First-principles data

| crystal | space group | case | functional | remark | Sb 3d core-level shift relative to the perfect crystal [eV] | initial-state contribution to the Sb 3d core-level shift relative to the perfect crystal [eV] | final-state relaxation contribution to the Sb 3d BE shift from the perfect-lattice value [eV] |
|---|---|---|---|---|---|---|---|
| zinc-blende GaSb | F-43m | Cu on Ga's site, charge -2, atom: Sb with 1 Cu at 2.52 Å and 3 Ga at 2.63 Å, 2.5 Å from the defect | r2SCAN ΔSCF | such values missed their lab check, which had only other elements; one k-point can split like atoms by about 0.3 eV | -0.75 | -0.77 | 0.02 |